First-principles data

Formula  System  Method  Remark  Molecular adsorption energy (negative if bound) [eV]
amorphous HfO2 with 6.7 OH per nm²  trichloro(cyclopentadienyl)hafnium adsorbed on a full inhibitor layer of acetylacetone (enol) (bound by Hacac + OH* → C5H7O2* + H2O; 3.3 per nm²), less one molecule per cell,, 1.19 nm² cell  HSE06-D3(BJ)//r2SCAN+rVV10  not checked against measurements; one patch of a glass that a learned potential made  -0.65